Calculated properties

NbPd₂ in Immm, No. 71 was studied in r²SCAN, where its density of states within about 0.2 eV of the Fermi energy equals 0.589 states/eV per atom and its Fermi-surface average of v_F equals 5.713 10⁵ m/s.